First-principles data

With PET-OMAD-S+D3(BJ) (machine-learned potential), we obtain for B2Ir2Zn [I4/mmm, tetragonal] (-3.6% biaxial strain in the (001) plane) a strain energy of 27.77 meV/atom and a mean in-plane normal stress in the tension-positive convention of -11.52 GPa.
Experimentally, SnSe (Pnma) has a transverse speed of sound of 1250 m/s (ultrasonic pulse echo) and a Debye temperature of 142 K (300 K, from elastic constants, from measured mean sound velocity, ultrasonic pulse-echo). Experimentally, SnSe (α, Pnma) has a longitudinal speed of sound of 2717 m/s. Calculations on rock-salt SnSe [Fm-3m] with GGA-PBE yield a longitudinal wave velocity of the polycrystalline aggregate of 3.832 km s⁻¹, a shear sound speed (polycrystalline) of 2.205 km s⁻¹ and a Debye temperature derived from elastic moduli of 240.5 K.
Calculations on AlFe3Ni3Sb [Amm2, orthorhombic] with GGA-PBEsol yield a cell volume per atom of 12.0 Å³/atom.
Calculations on WMo2 [Fmmm] (+2% uniaxial strain along [001]) with EAM (force field) yield a strain energy of 6.706 meV/atom and a uniaxial stress (tension positive) of 6.837 GPa.